Calculated properties

harmonic transition-state theory on r2SCAN+rVV10//rev-vdW-DF2 run on reaction Rh(hfac)(CO)2* + H* → Rh(CO)2* + Hhfac* on Rh(111), Hhfac: hexafluoroacetylacetone (enol), hfac: hexafluoroacetylacetonate (remark: the same calculation in rev-vdW-DF2 missed its lab check on barriers; a ligand is bound by another atom than usual; the saddle is only one stage's, and another may be higher; DFT didn't follow the whole path; the slab's lower magnetic state isn't used) finished: lg(k_rev/s⁻¹) at 300 °C, site-normalised, unit coverages = 3.6
HSEsol run on α-Al2O3 (R-3c), Zn on Al's site next to interstitial H, in its lowest form at each charge (remark: the supercell may bias an open shell's anisotropy; not checked against measurements) finished: lowest diagonal component of the elastic dipole tensor in its principal axes, for charge state +2 and a Fermi level at the valence band edge (positive if it swells the crystal) = 11.5 eV, median eigenvalue of P_ij for q = +2 and E_F = E_v (positive = lattice expansion) = 13.9 eV, largest eigenvalue of the defect force-dipole tensor at charge +2, with the Fermi level at the valence band edge (positive when the defect expands the lattice) = 25.9 eV
r2SCAN ΔSCF on r2SCAN+rVV10 geometries run on non-crystalline Ta₂O₅ carrying 4.7 OH per nm² of surface, C atom (in C6H19N3OTa; bonded to 3 H and N; one of 6 alike) of the adsorbed product of the step O-Ta(NMe2)4* + H2O → O-Ta(NMe2)3(OH)* + HNMe2 (earlier: Ta(NMe2)5 binds at O-H and loses NMe2 as HNMe2), coverage 0.79 per nm² (remark: not checked against measurements; one small patch, and a learned potential made the glass; the surface is metastable, as it has a lower form; the product may have lower forms) finished: C 1s XPS binding-energy shift relative to C bonded to 3 H and N in gas-phase pentakis(dimethylamino)tantalum = -0.39 eV, initial-state part of the C 1s shift (relative to C bonded to 3 H and N in gaseous Ta(NMe2)5) = 0.40 eV, final-state (screening) part of the C 1s shift (relative to C bonded to 3 H and N in gaseous Ta(NMe2)5) = -0.79 eV
rev-vdW-DF2 run on Al(iPr-amd)Cl2 adsorbed on Al/Cu-terminated θ-CuAl2(101), iPr-amd: N,N'-diisopropylacetamidinate (remark: this method missed its lab check on binding energies) finished: harmonic-oscillator adsorption free energy at 10 Pa, 200 °C = 0.43 eV, harmonic-oscillator adsorption free energy at 10 Pa, 300 °C = 0.75 eV, harmonic-oscillator adsorption free energy at 10 Pa, 400 °C = 1.06 eV
r2SCAN+rVV10 run on α-cristobalite SiO2(101) with 4.9 single silanols per nm², etch step (*O)3SiF + HF(g) → (*O)2SiF2 + *OH (HF breaking the Si-O back bond; biaxially strained by +2%), 1.70 nm² cell finished: ZPE correction to the activation energy from the adsorbed state = -0.08 eV, ZPE correction to E_TS (referenced to the separated reactants) = 0.01 eV, change in zero-point energy upon adsorption, before reaction = 0.08 eV, ZPE correction to the reaction energy (separated reactants → product) = 0.10 eV
DFT (r2SCAN) run on wurtzite BeO, Li(Be)–V(Be) pair, in its lowest form at each charge (remark: not checked against measurements) finished: relaxation volume in charge state -1 with the Fermi level at the valence band maximum = 7.2 Å^3, relaxation volume ΔV_rel of the -1 charge state, Fermi energy at the conduction band edge = -0.7 Å^3, biaxial strain coefficient of the formation energy ((001) plane, tensile strain positive) in charge state -1, Fermi energy at the valence-band maximum = -264 meV/%, rate of change of the formation energy with uniaxial-stress tensile strain along [100], q = -1, Fermi energy at the valence band edge, lowest value over orientations = -129 meV/%, max ∂E_form/∂ε for [100] uniaxial stress, tension positive, maximum taken over orientations, charge state q = -1, ε_F = VBM = -85 meV/%
HISS run on near-interface Si dangling bond with two C and one N back-bonds at nitrided SiO₂ on 4H-SiC(112̄0), 0.6 Å into the 4H-SiC from interface 1, total charge 0, reaction: Si• + H2O → Si-OH + H (remark: one path at one site in one model; the bonds that change differ from those named; the reactants have a lower arrangement; not checked against measurements) finished: E_IS relative to neutral DB + H₂O(g) = 0.07 eV
ωB97M-V/SMD//B3LYP-D4 run on the aqueous cleavage of the Si-N bond of Si(CH3)(NH2)2-NHSiH3 (a cluster model of SiCN) by water (helped by NH3), 3 further explicit waters, etchant at 1 mol/L, associative path (remark: this method missed its lab check; in ωB97M-V/SMD it lies below a neighboring minimum, so is no barrier from that side) finished: Gibbs free energy difference ΔG at 25 °C of transition state 1 (Si-O formation accompanied by H transfer) with respect to the sum of the isolated reactants = 78.6 kJ mol⁻¹, ΔG(separated reactants → TS2) at 25 °C (H transfer) = 80.4 kJ mol⁻¹, free energy of the third activated complex (H transfer) relative to the sum of the individual reactant free energies at 25 °C = 45.2 kJ mol⁻¹, relative Gibbs energy of TS4 (hydrogen transfer, 25 °C, separated reactants taken as zero) = 40.3 kJ mol⁻¹, ΔG of TS5 (Si–N cleavage) vs. separated reactants at 25 °C = 23.9 kJ mol⁻¹
RPBE on rescaled r2SCAN geometries run on Mo (Im3̄m, cubic), pair of Cu atoms, each substituting for Mo,, 108-site supercell, 2.66 Å apart, on lattice sites 2.73 Å apart, sharing no host neighbours (remark: the same calculation in r2SCAN missed its lab check on indium's pairs in Cu and Ag) finished: pair binding energy (positive when binding is favorable) = 0.191 eV
DFT (r2SCAN) run on amorphous In2O3, In atom (bonded to 5 O; 2.94 Å from the defect) at interstitial H (charge -1; as a hydroxyl; nearest metals In at 2.4 Å, In at 2.5 Å, In at 2.7 Å, In at 2.9 Å and In at 2.9 Å) (remark: not checked against measurements; a learned potential made the glass; it may ionize in a larger cell; metals trap two of the electrons, and in HSE06 such forms are almost never as stable as charge +1; includes a lasting rearrangement of the glass; without the cell's charged background, about 0.2 eV higher per unit of positive charge; with the core hole its sign may differ) finished: initial-state In 1s core-level shift (CLS) from the mean In binding energy in the defect-free film = 0.69 eV, defect-induced initial-state shift in the In 1s binding energy of the same atom = 0.39 eV
DFT (r2SCAN) run on In-Ga-Zn oxide (amorphous, 5:1:3 metal atomic ratio), O atom (bonded to 1 In, 1 Ga and 1 Zn; 2.64 Å from the defect) at an O vacancy (charge 0; the missing O was bonded to 1 In, 1 Ga and 1 Zn; nearest metals Ga at 1.4 Å, Zn at 1.6 Å, In at 2.1 Å, Zn at 3.3 Å and Zn at 3.4 Å) (remark: not checked against measurements; a learned potential made the glass; with the core hole its sign may differ) finished: initial-state O 1s core-level shift (CLS) from the mean O binding energy in the defect-free film = -0.16 eV, defect-induced initial-state shift in the O 1s binding energy of the same atom = 0.08 eV
HSE06 on r2SCAN+rVV10 geometries run on (Mg, W)-codoped w-GaN with Mg on 37.5% and W on 12.5% of cation sites, stress-free, one quasi-random Ga24Mg18W6N48 cell, uniform polarization reversal through the layered hexagonal structure (remark: not checked against measurements; an electronic state is unsure) finished: switching barrier E_b = 129.5 meV per formula unit
r2SCAN+rVV10 run on hydroxylated bixbyite-type Y₂O₃(111) (3.1 bridging OH nm⁻²), band of the rock of CH3 bonded to Si (the highest in wavenumber of 3 such; 3 modes per cell) at the reacting site after the step O-H* + SiMe3(NMe2) → O-SiMe3* + HNMe2, 1.9 nm² cell (remark: such values missed their lab check in r2SCAN+rVV10; the product may have lower forms) finished: ω_harm (intensity-weighted mean) = 845 1/cm, harmonic vibrational frequency upon H-to-D isotopic substitution = 726 1/cm
DFT (r2SCAN) run on non-crystalline In-Ga oxide of metal composition In:Ga = 2:1, O atom (bonded to 2 In and 1 Ga at 1.92 to 2.18 Å), defect-free, quenched sample 4 (remark: such values missed their lab check; a learned potential made the glass) finished: ¹⁷O NMR quadrupolar coupling parameter C_Q = 4.81 MHz, asymmetry parameter of the nuclear quadrupole interaction = 0.53
ωB97X-D3(BJ) run on transition state of the gas-phase protolysis CrO2Cl2 + HN(CH3)2 → CrO2(N(CH3)2)Cl + HCl, singlet path finished: length of the forming H–Cl bond = 1.60 Å, Mayer bond index for the forming H-Cl bond = 0.56
r2SCAN+rVV10 run on β-Si3N4(0001) with 6.0 NH2 and 6.0 NH per nm², band of the Si-N stretch of NH2 bonded to Si (one mode per cell) at the reacting site after the step N-Hf(NH2)(NMe2)2* + NH3 → N-Hf(NH2)2(NMe2)* + HNMe2 (earlier: Hf(NMe2)4 binds at N-H and loses NMe2 as HNMe2, then NH3 replaces the grafted group's NMe2 with NH2, releasing HNMe2), 1.5 nm² cell (remark: not checked against measurements; the product may have lower forms) finished: out-of-plane IR intensity per cell = 16 km/mol
hybrid DFT (HSE06) run on amorphous SiO2 on amorphous InGaZnO4, In atom (bonded to 6 O at 2.07 to 2.40 Å; 3.5 Å from the defect's centre; 2.0 Å into the amorphous InGaZnO4 from the interface) at a Ga vacancy with added H (charge +1; spin moment 1 μB; 2.8 Å into the amorphous InGaZnO4 from the interface) in a stack (remark: one small model of the interface; includes a wider rearrangement of the stack) finished: ground-state IAO charge of In = 1.21 e
collision-limit rate theory on ωB97M-V//ωB97X-D3(BJ) run on gas-phase protolysis Sc(acac)3 + CH3OH → Sc(CH3O)(acac)2 + Hacac, Hacac: acetylacetone (enol), acac: acetylacetonate (remark: this method missed its lab check on rates; no saddle was found, and the real rate may be far lower) finished: log10 of an upper limit on the reaction probability per collision at 100 °C in the high-pressure limit = -9.1, log10 of an upper limit on the reaction probability per collision at 200 °C in the high-pressure limit = -6.9, log10 of an upper limit on the reaction probability per collision at 300 °C in the high-pressure limit = -5.5, log10 of an upper limit on the reaction probability per collision at 400 °C in the high-pressure limit = -4.5
RPBE run on diffusion of the pair of substitutional P and a vacancy on Ni sites along the Σ5 (210)[001] symmetric tilt grain boundary in CsCl-type NiAl (remark: not checked against measurements; the defect's lowest form includes an antisite, and might come apart) finished: segregation energy relative to the same defect in bulk NiAl (negative = favourable) = -1.44 eV
ωB97M-V/SMD//B3LYP-D4 run on aqueous reaction of HCl with TiF₃-NH₂ (a model cluster for the oxidised surface of titanium nitride) that breaks the Ti–N bond, 3 further explicit waters, etchant at 1 mol/L, its parts already together, a path on which the metal first binds the new group (remark: this method missed its lab check; the metal has fewer neighbors than in many solids, so may react far more easily than its film; the metal may hold too few waters; ωB97M-V's barriers on metals are below measured ones) finished: gas-phase electronic contribution to ΔG‡ at 25 °C = 39.2 kJ mol⁻¹, implicit solvation contribution to the free energy barrier at 25 °C = 32.3 kJ mol⁻¹, zero-point energy contribution to the Gibbs free energy of activation at 25 °C = -5.0 kJ mol⁻¹, ΔH‡_thermal (25 °C, excl. ZPE) = 0.7 kJ mol⁻¹, −TΔ‡S (25 °C) = -2.7 kJ mol⁻¹
LDA on r2SCAN+rVV10 geometries run on (001)-oriented polar orthorhombic Hf₀.₅Zr₀.₅O₂ (space group Pca2_1) between short-circuited (110)-oriented molybdenum electrodes, 8 cation planes thick, ordered alloy, bcc Mo strained to fit the film, abrupt single-domain model, polarization counted from cubic fluorite, with Mo in place of all the outermost cations and 1 O added for each outermost cation at its top interface, polarized toward the top interface (remark: the same calculation in HSE06 missed its lab check) finished: electron barrier height for polarization directed away from the interface = 1.34 eV, electron Schottky barrier height with polarization pointing toward the interface = 1.94 eV, p-type SBH (polarization away from the interface) = 2.67 eV, depth of the valence-band maximum below the electrode Fermi level (P toward the interface) = 2.06 eV
HSE06 ΔSCF on r2SCAN+rVV10 geometries run on (0001)-oriented wurtzite-phase ZnO, surface-hydroxylated to 5.6 bridging OH groups/nm², surface O atom (bonded to 2 H and Zn; donating an H bond to O; 0.6 Å above the adsorbate-free surface's top heavy atom) beside intact adsorbed CO, coverage 0.92 per nm² (remark: the slab has an unscreened polarization field; the slab's own field lowers the top's lines by roughly 0.2 eV against the substrate's; a bond of the surface opens) finished: O 1s core ionization energy (relative to the vacuum level of the surface with no adsorbate, calibrated using one experimental peak) = 536.62 eV, oxygen 1s core-electron binding energy shift (ΔCEBE) from the same level in the substrate = 3.50 eV
optB88-vdW//rev-vdW-DF2 run on H transfer to the surface (Si₃H₈* → SiH₃SiHSiH₃* + H*) on the Si-terminated NbSi₂(101̄2) slab with a preadsorbed Nb layer of 16.9 atoms nm⁻², 1.53 nm² cell (remark: the same calculation in rev-vdW-DF2 missed its lab check on clean surfaces' barriers; the surface itself rearranges; the layer rearranges into a lower form than its reference; the layer is metastable; only an estimate, as no saddle converged; a reactant or product has no intact minimum) finished: transition-state energy referenced to the vapour-phase reactant = -2.39 eV, change in apparent activation energy relative to the clean surface, both measured from the gas phase = -1.49 eV
r2SCAN-D4/SMD//B3LYP-D4 run on aqueous cleavage of the In-O bond of In(OH)2(H2O)-OSn(OH)3 (a cluster model of an oxide of In, Ga, Zn or Sn, such as IGZO or ITO) by H2O2 (keeping its O-O bond), 3 further explicit waters, etchant at 1 mol/L, a path on which the metal first binds the new group (remark: this method missed its lab check; includes the metal's uptake of water; the metal may hold too few waters; forms with a further bridge, which can be much lower, were left out) finished: ΔG of the reactant complex vs. separated reactants (25 °C) = -106.8 kJ mol⁻¹, Gibbs free energy of the first transition state (In-O bond formation) relative to the separated reactants at 25 °C = -80.4 kJ mol⁻¹, ΔG of the intermediate vs. separated reactants (bond intact, new ligand other than H2O on the metal, 25 °C) = -106.0 kJ mol⁻¹, Gibbs free energy of TS2 (In–O bond cleavage) relative to the separated reactants at 25 °C = -59.0 kJ mol⁻¹, product-complex free energy at 25 °C, referenced to the free reactants = -76.3 kJ mol⁻¹